DFT results

HSE06@PBE run on MoSSe (P-6m2) finished: calculated smallest direct gap = 1.479 eV
GFN1-xTB (tight binding) run on AlGaAsP (Pmm2), +2.4% (010) biaxial strain finished: energy relative to the unstrained cell = 9.840 meV/atom, mean in-plane stress, positive in tension = 2.881 GPa
DFT-LDA run on TiMo3S4Se4 (Pmm2) finished: formation energy = -0.9 eV per atom
DFT (PBEsol) run on Ga3N2P (P3m1), under biaxial strain of -3% in the (0001) plane, other dimensions fixed finished: density of states within about 0.4 eV of the Fermi level = 0.082 states/eV per atom, energy relative to the unstrained cell = 27.23 meV/atom, mean in-plane stress, positive in tension = -10.42 GPa